| formula | space group | case | method | remark | result |
|---|---|---|---|---|---|
| K2PdI6 | I4/mmm, no. 139 | - | HSE06 | - | calculated smallest valence-to-conduction band separation at the same k-point 1.01 eV |
| CoHfCl6 | P-31c, no. 163 | - | r2SCAN+U+rVV10 | - | max. atomic moment 2.67 μB; magnetization 0.00 T; FM stabilisation energy against the most favourable competing order -1 meV per magnetic atom |
| KH4F5 | C2221, no. 20 | - | r2SCAN+rVV10 | - | formation energy from the elements -2.00 eV/atom |
| Fe2Ir3Al | P-3m1, no. 164 | - | r2SCAN | - | DOS(E_F) 0.328 per eV per atom |
| disodium tetrachloromercurate | Pbam, no. 55 | - | r2SCAN | - | average volume per atom 24.0 Å3/atom |
| potassium monoferrite | Ima2, no. 46 | - | BEEF-vdW | - | crystallographic density D_x 3.17 g/cm³ |
| Ba13Ni2Zn4 | Immm, no. 71 | - | r2SCAN | - | average volume per atom 46.6 Å3/atom |
| Fe4Pt9Au3 | P4/mmm | - | r2SCAN | the magnetic order is undecided | max. atomic moment 3.56 μB; magnetization 0.81 T; absolute DOS spin polarization at E_F 12 %; FM stabilisation energy against the most favourable competing order 0.0 meV per magnetic atom |
| PaPt2In | P63/mmc, no. 194 | - | r2SCAN | - | bulk modulus B 166 GPa; modulus of rigidity 49 GPa; Young's modulus (Y) 135 GPa |
| Rb2NiMnCl6 | P4/mmm, no. 123 | transition: Néel | r2SCAN+U+rVV10 fit to orders, Monte Carlo | - | T_N (fit to magnetic configurations) 232 K |
| T2-MgAl2C2 | P-3m1, no. 164 | - | HSE06 | - | formation energy from the elements -0.14 eV/atom |
| RbBiF4 | I41/amd, no. 141 | - | r2SCAN | - | net magnetization 0.00 μ_B/atom |
| matlockite-type SrBrF | P4/nmm | - | rev-vdW-DF2 | - | net magnetization 0.00 μ_B/atom |
| tantalum monoboride | Fm-3m, no. 225 | - | PBE | - | formation energy from the elements -0.67 eV/atom |
| BaAlSiH | P3m1, no. 156 | - | r2SCAN | - | crystallographic density D_x 3.78 g/cm³; energy relative to competing phases -75 meV/atom; cohesive energy E_c 3.70 eV/atom |
| Ba2SmFe3O8 | P4/mmm, no. 123 | - | r2SCAN linear response, Monte Carlo | - | Néel temperature from linear-response theory 691 K |